DFT results

crystal; symmetry; functional; remark; result
Zn2Sn3Te5; R-3m; optPBE-vdW; doubtful: it includes the strain energy of another functional's geometry; ΔEf -0.2 eV atom⁻¹
lead manganese tungstate; Fm-3m; DFT-r2SCAN; -; "lattice parameter a 8.094 angstrom; density 9.385 g/cc; average distance from each atom to its closest neighbor 2.133 angstrom"
Ni2V; I4/mmm; DFT-HSE06; -; "D(E) averaged from about 0.2 eV below to about 0.2 eV above EF 0.369 states/eV per atom; average Fermi velocity 4.454 10⁵ m/s; arithmetic mean of the Voigt and Reuss shear moduli 78.56 GPa; modulus of elasticity (Hill average) 211.9 GPa; C11 289.8 GPa; C12 247.3 GPa"
V3Sr2O8; C2/m; DFT-HSE06; doubtful: it includes the strain energy of another functional's geometry; ΔEf -2.9 eV atom⁻¹